First-principles data

the product complex of the gas-phase ligand exchange AlF3 + AlH(CH3)2 → AlHF2 + Al(CH3)2F, singlet | PBE0-D3(BJ)//ωB97X-D3(BJ) (remark: not checked against measurements) | enthalpy relative to the separated reactants at 298 K -217.4 kJ/mol
(211) TB in monoclinic HfO$_{2}$ | r²SCAN (remark: from thin grains and few k-points, so it can be tenths of an eV off; the two grains' band edges are offset, which narrows the gap; may depend on the cell's size) | theoretical energy gap E$_{g}$ 4.43 eV
a-Si$_{3}$N$_{4}$ with 4.3 NH$_{2}$/nm² and 4.3 NH/nm², reaction Mo(CO)6 → Mo(CO)5* + CO at a full inhibitor layer of acetic acid (bound by AcOH + NH2* → C2H3O2* + NH3; 4.3 per nm²), less one molecule per cell,, 1.16 nm² cell | rev-vdW-DF2//r²SCAN+rVV10 (remark: not checked against measurements; its edge-sharing tetrahedra may be unusually reactive; one patch of a glass that a learned potential made; the slab has a lower form) | E$_{TS}$ relative to the separated reactants 0.80 eV | barrier height measured from the adsorbed state 1.26 eV | E$_{TS}$(inhibited) − E$_{TS}$(uninhibited), each at its best site 0.14 eV | energy of the adsorbed products relative to the separated reactants 0.45 eV | reaction energy from the separated reactants to the separated products 0.58 eV
thermal ALD of Rh on Rh(111) using Rh(Me-amd)(CO)$_{2}$ and (CH$_{3}$)$_{3}$CNH$_{2}$, doses: 10 Pa for 2 s then 100 Pa for 10 s, with 5 s purges, Me-amd: N,N'-dimethylacetamidinate | a mean-field microkinetic model on rev-vdW-DF2 (worse than guessing on published processes) (remark: this model missed its lab check; the model has no sink for the precursor's carbon, so any that stays limits growth; unlimited, CVD-like growth from an endless supply of gas, with solid C favoured) | net Rh loading per cycle at T = 300 °C 0.50 atoms/nm² | net Rh loading per cycle at T = 400 °C 15 atoms/nm²
low-density amorphous structure of InGaZnO$_{4}$ at 5.24 grams per cubic centimetre, O atom (bonded to 1 In, 1 Ga and 1 Zn; 3.32 Å from the defect) at an O vacancy (charge 0; the missing O was bonded to 3 In and 1 Zn; nearest metals In at 1.5 Å, In at 2.0 Å, Zn at 2.8 Å, In at 2.8 Å and In at 3.3 Å) | HSE06 on r²SCAN geometries (remark: such values missed their lab check; a learned potential made the glass) | ¹⁷O NMR quadrupolar coupling parameter C_Q 5.58 MHz
gaseous AlCl(NMe2)2, name: chlorobis(dimethylamido)aluminium | ωB97X-D3(BJ) | ZPVE 4.568 eV
pristine p(2×2)-reconstructed Si(100) with buckled dimers, N atom (bonded to 2 C and Ti; one of 2 alike) of intact adsorbed Ti(NMe2)4, coverage 0.85 per nm² | r²SCAN on r²SCAN+rVV10 geometries (remark: partly dissociated, with a bond stretched by over 18%) | Q$_{Bader}$ of N (ground state) -1.18 e | q$_{Bader}$(N) with the core hole (hole charge included) -1.17 e | ΔN$_{Bader}$ of the adsorbate (core-hole state minus ground state, overestimates charge transfer) 0.42
gas-phase unimolecular decomposition of the SbFCl cation to SbCl + F⁺ | ωB97M-V//ωB97X-D3(BJ) (remark: not checked against measurements) | D(0 K) 13.32 eV
gas-phase reaction Al(iPr)3 + NH3 → Al(iPr)2(NH2) + C3H8 | transition-state theory on CCSD(T)//PBE0-D3(BJ) (remark: not checked against measurements; the barrier from the reactants' complex may be much higher) | log10 k$_{eff}$ (s⁻¹) per molecule at 100 Pa co-reactant pressure and 200 °C 0.9 | log10 k$_{eff}$ (s⁻¹) per molecule at 100 Pa co-reactant pressure and 300 °C 1.1 | log10 k$_{eff}$ (s⁻¹) per molecule at 100 Pa co-reactant pressure and 400 °C 1.2
a-SiO$_{2}$ with a surface OH coverage of 4.1 per nm², reaction O-H* + Ru(chd)(CO)3 → O-Ru(CO)3(chd·H)* (Ru(chd)(CO)3 = tricarbonyl(1,3-cyclohexadiene)ruthenium) at a full inhibitor layer of trimethoxy(propyl)silane (bound by Si(nPr)(OMe)3 + H* → SiC5H13O2* + CH4O; 2.8 per nm²), less one molecule per cell,, 1.45 nm² cell, gas at 10 Pa | transition-state theory on HSE06-D3(BJ)//r²SCAN+rVV10 (remark: not checked against measurements; one patch of a glass that a learned potential made; the slab has a lower form; with estimated vibrations) | log10 of the surface reaction rate constant relative to the adsorbed state, k in s⁻¹, T = 250 °C -4.3
HfCp2Me2 adsorbed on bare RuO2(110), coverage 0.85 per nm², intact | rev-vdW-DF2 (remark: at best metastable, as a reacted form is lower in r2SCAN+rVV10) | closest bonding distance of adsorbate C to surface Ru 2.53 Å
Cu (Fm-3m), cleavage fracture on a (111) plane decorated with Y_Cu substitutional defects, 4.52 Y per nm² or 1 per 4 primitive cells of the plane, neutral cell, cut between atomic planes 2.06 Å apart | PBEsol on rescaled r²SCAN geometries (remark: the same calculation in r2SCAN missed its lab check) | change in relaxed work of separation per Y atom (bulk-to-surface segregation energy, negative if embrittling) -2.07 eV | relative shift of the relaxed separation work from the pure-crystal value -45.8 %
C$_{2}$H$_{2}$(a) → 2 CH(a) over Ir(111) | harmonic transition-state theory on optB88-vdW//rev-vdW-DF2 (remark: the same calculation in rev-vdW-DF2 missed its lab check on barriers) | log10 of the forward rate constant in s⁻¹ at 200 °C 6.2 | log10 of the forward rate constant in s⁻¹ at 300 °C 7.4 | log10 of the forward rate constant in s⁻¹ at 400 °C 8.2 | log₁₀(k_−1/s⁻¹), reverse step, per site with θ = 1 for each reacting adsorbate, T = 300 °C 2.0 | log10 of the fraction of gas-phase collisions with the surface that lead to reaction at 300 °C 0.0
gas-phase reaction SiEtF3 → SiHF3 + C2H4 | transition-state theory on ωB97M-V//PBE0-D3(BJ) (remark: not checked against measurements) | log10 of the high-pressure-limit rate constant in s⁻¹ at 200 °C -26.9 | log10 of the high-pressure-limit rate constant in s⁻¹ at 300 °C -20.0 | log10 of the high-pressure-limit rate constant in s⁻¹ at 400 °C -15.1
ordered PbZr$_{0.5}$Ti$_{0.5}$O$_{3}$ (R3m), Mo$_{i}$ center | r²SCAN with HSE06 band edges (remark: a lower state may be missing; less sure for a partly filled d or f shell; a charge may not be stable; the host's gap is unsure) | (5+/4+) thermodynamic transition level above the valence band edge 1.75 eV | (5+/4+) thermodynamic transition level below the conduction band edge 2.13 eV | (4+/3+) thermodynamic transition level above the valence band edge 1.95 eV | (4+/3+) thermodynamic transition level below the conduction band edge 1.93 eV
gas-phase reaction ReCp(CO)2(N2) → ReCp(CO)2 + N2 | ωB97M(2)//PBE0-D3(BJ) (remark: not checked against measurements) | bond dissociation enthalpy (BDE) at 298 K 151.5 kJ/mol